First-principles data

When ZrNbFe2As2 (Pmn21) is calculated with PBEsol, the mean atomic volume is 14.2 Å^3/atom.
When La4GeSb (P21/m) is calculated with r2SCAN+SOC, the mean atomic volume is 32.9 Å^3/atom.